Computed values

Calculations on PtAg$_4$ (R$\bar{3}$m, No. 166) with PET-OMat-S (machine-learned potential) yield a bulk modulus of 112 GPa.